Computed values

r2SCAN run on ZrNbAs (I4/mmm) finished: Zr 4d partial density of states at the Fermi level per eV per Zr atom = 0.70, Nb 4d partial density of states at the Fermi level per eV per Nb atom = 0.59, As 4s partial density of states at the Fermi level per eV per As atom = 0.012, As 4p partial density of states at the Fermi level per eV per As atom = 0.088
r2SCAN run on Cs9Tl4O3 (I23) finished: Tl 6s partial density of states at the Fermi level per eV per Tl atom = 0.002, Tl 6p partial density of states at the Fermi level per eV per Tl atom = 1.19, O 2p partial density of states at the Fermi level per eV per O atom = 0.059
r2SCAN+rVV10 run on Sr4PtI4 (C2/m) finished: Sr 4d partial density of states at the Fermi level per eV per Sr atom = 0.29, Pt 5d partial density of states at the Fermi level per eV per Pt atom = 0.018, I 5p partial density of states at the Fermi level per eV per I atom = 0.030
r2SCAN run on PrPtSi (I4_1md) finished: Pr 5d partial density of states at the Fermi level per eV per Pr atom = 0.81, Pt 5d partial density of states at the Fermi level per eV per Pt atom = 0.32, Si 3p partial density of states at the Fermi level per eV per Si atom = 0.67